DFT results

r2SCAN with HSE06 band edges gives V_N in P4ON6 (space group Pnnm, orthorhombic) (site 8h at 0.18 0.88 0.3) (remark: further charges may be stable) a (0/-) acceptor level above the valence band of 2.92 eV, a (0/-) acceptor level below the conduction band of 3.10 eV, a (-/2-) double acceptor level above the valence band of 5.20 eV, a (-/2-) double acceptor level below the conduction band of 0.81 eV, a (2-/3-) triple acceptor level above the valence band of 5.35 eV and a (2-/3-) triple acceptor level below the conduction band of 0.67 eV.